First-principles data

When a Zn atom (bonded to 4 O at 1.95 to 2.16 Å) in amorphous Ga-Zn-O with Ga:Zn = 1:5 (pristine, quenched model 5) is calculated with LAK on r2SCAN geometries (remark: such values missed their lab check; a learned potential made the glass), the ⁶⁷Zn quadrupolar coupling constant C_Q is 27.8 MHz.
We ran LAK on r2SCAN geometries on a Zn atom (bonded to 3 O; 3.05 Å from the defect) at an O vacancy (charge 0; the missing O was bonded to 1 In and 3 Zn; nearest metals Zn at 1.7 Å, Zn at 1.9 Å, Zn at 2.0 Å, In at 2.6 Å and Zn at 3.1 Å) in amorphous In-Zn-O with In:Zn = 1:5 (remark: such values missed their lab check; a learned potential made the glass; it may ionize in a larger cell) and found that its ⁶⁷Zn quadrupolar coupling constant C_Q is 50.4 MHz.